Calculated properties

orthorhombic NiCuSi2 (space group Immm, orthorhombic)
functional: r2SCAN
atomic volume: 12.6 Å3/atom